DFT results

Compound	Symmetry	System	Method	Remark	Result
2H-MoSe2	-	Co atom occupying a Mo lattice site, under the most favourable growth conditions for the dopant, Δμ_Co = -0.26 eV and Δμ_Mo = -1.39 eV relative to the elemental phases	r²SCAN+rVV10 with HSE06 band edges	the defect may not keep this charge in a larger cell; not checked against measurements	energy of formation for net charge +2 with the electron chemical potential at the VBM 2.45 eV; energy of formation for net charge -3 with the electron chemical potential at the VBM 5.92 eV
ordered Hf0.5Zr0.5O2	P21, no. 4	Rh atom occupying a Zr lattice site, ordered compound, μi set to the pure elements	HSE	a hybrid suits this metal reservoir poorly; not checked against measurements	energy of formation for net charge -2 with the electron chemical potential at the VBM 15.30 eV; energy of formation for net charge -3 with the electron chemical potential at the VBM 19.46 eV